First-principles data

We ran TASK on ZrGeO4 (space group P4/nbm) (remark: doubtful) and found that its hole effective mass (harmonic mean over directions) is 2.366 mₑ. When monoclinic Ba2CaMgN8 (space group C2, #5) is calculated with OFR2 (remark: doubtful: it includes the strain energy of another functional's geometry), the enthalpy of mixing ΔH_mix from the C2 end members BaCaN4 and BaMgN4 is 33.53 meV per atom. When Y substituting for Ta in TaCo2Al (space group Fm-3m) (1 in 8) is calculated with DFT (PBEsol), the density of states within about 0.4 eV of the Fermi energy is 0.556 states/eV per atom, the degree of spin polarisation around E_F is 12.19 %, the net magnetic moment of the simulation cell (spin only) is 13.59 μ_B and the maximum site-projected spin moment is 0.932 μ_B. When the Si_Bi defect in rhombohedral SrBi2Al2O7 (space group R32, #155) (1 in 8) is calculated with r2SCAN meta-GGA, the net magnetic moment of the simulation cell (spin only) is 1 μ_B and the maximum site-projected spin moment is 0.107 μ_B. When the Zr_Hf defect in tetragonal HfIrRhSn (space group I-4m2, #119) (1 in 8) is calculated with HSEsol (remark: doubtful), the density of states within about 0.4 eV of the Fermi energy is 0.131 states/eV per atom. When the (001) facet of cubic CaTiF6 (calcium fluorotitanate) (space group Fm-3m, #225) (8.2 Å film) is calculated with HISS, the electron affinity χ is 3.94 eV. When the Gd_In defect in hexagonal InGaO3 (space group P63/mmc, #194) (1 in 6) is calculated with r2SCAN meta-GGA, the substitution energy is -4.29 eV. We ran optB88-vdW on the orthorhombic BaLaNO(100) surface (space group Pca21, #29) (7.4 Å film) and found that its electron affinity χ is 0.66 eV. We ran r2SCAN meta-GGA on the Va_Ca^{0} defect in cubic Ca6Ag16N (space group Im-3m, #229) (46-atom cell) and found that its maximum host-atom displacement Δr_max is 0.297 Å. When the rhombohedral Fe3CoNi3(11-20) surface (space group R3m, #160) (3.7 Å film) is calculated with DFT (PBEsol), the density of states within about 0.2 eV of the Fermi energy is 1.191 states/eV per atom, the degree of spin polarisation around E_F is -74.48 % and the maximum site-projected spin moment is 2.968 μ_B. We ran DFT (PBEsol) on the Sn_Si defect (9-fold site) in hexagonal BaRh6Si4 (space group P-6m2, #187) (12.5% Sn) and found that its density of states within about 0.4 eV of the Fermi energy is 0.371 states/eV per atom. We ran SCAN+rVV10 on the monoclinic InAl4P2As3(010) surface (space group Cm, #8) (8.0 Å film) and found that its electron affinity χ is 4.16 eV.